Simulation summary

| Crystal | Space group | Case | Method | Remark | Valence band maximum below the vacuum level [eV] |
|---|---|---|---|---|---|
| As$_{2}$SiSr | - | (110) surface slab, ≈10-Å-thick layer with the outermost As substituted by Sb, indices in the ordered crystal's lattice basis | HLE16 | - | 5.32 |
| (100) As$_{2}$KORbSc$_{2}$ surface | I4mm, #107 | 8.7 Å slab | DFT-PBEsol | - | 2.06 |
| (110) ordered Cd$_{0.75}$Hg$_{0.25}$Se surface | Pmn2$_{1}$, #31 | 11.3 Å slab | HISS | - | 6.48 |
| Rb3CoH6 | Fm-3m | (110) surface, 6.0 Å film | DFT-PBEsol | - | 2.10 |
| InGa3AlP5 | Cm | (010) surface, 7.8 Å film | r²SCAN+D4 | - | 5.66 |
| (111) Br$_{6}$Cs$_{2}$Np surface | Fm$\bar{3}$m, #225 | 19.0 Å slab | DFT-PBEsol | doubtful: the run may have ended in a false, metastable or unconverged electronic or spin state | 4.93 |
| (100) orthorhombic perovskite CoLuO$_{3}$ surface | - | 10.8 Å slab | DFT-PBEsol | - | 4.91 |
| (001) GeMg$_{2}$O$_{4}$ surface | Fddd, #70 | 5.4 Å slab | r²SCAN+D3(BJ)-ATM | - | 6.89 |
| AsP | P2$_{1}$/m, #11 | 2D slab, 3-layer slab | r²SCAN+D3(BJ) | - | 5.16 |
| (100) ordered Mg$_{0.5}$Cd$_{0.5}$S surface | P$\bar{4}$m2, #115 | 14.2 Å slab | r²SCAN+D4 | - | 6.32 |
| RhSbSe$_{4}$ | - | arsenic-on-selenium substitution (As$_\text{Se}$) (next to 1 Rh and 2 Sb) in a sheet, sublattice concentration 1/24 | DFT-HSE06 | - | 6.07 |
| (010) Hg$_{3}$STe$_{2}$ surface | Imm2, #44 | 13.4 Å slab | DFT-HSE06 | - | 5.31 |
| (100) BeHgS$_{2}$ surface | Pna2$_{1}$, #33 | 12.8 Å slab | DFT-PBEsol | - | 6.05 |
| (11$\bar{2}$0) Ge$_{3}$SeSn$_{2}$Te$_{4}$ surface | R3m, #160 | 4.3 Å slab | DFT-r2SCAN | - | 4.95 |
| (100) RbSbSr surface | P4/nmm, #129 | 14.0 Å slab | TASK | - | 3.04 |
| ordered ZrS$_{0.5}$Se$_{1.5}$ | Pmn2$_{1}$, #31 | 2D slab, 2-layer slab | mBEEF | doubtful | 6.23 |